Simulation summary

crystal & case & functional & remark & segregation energy from a substitutional site in bulk NiAl (negative if bound) [eV] \\
\hline
Ru substituting for Ni at the Σ9 (221)[1-10] symmetric tilt grain boundary in CsCl-type NiAl & substituting on the most open Ni site, one solute atom per 0.74 nm² & DFT (r2SCAN) & not checked against measurements & 0.26 \\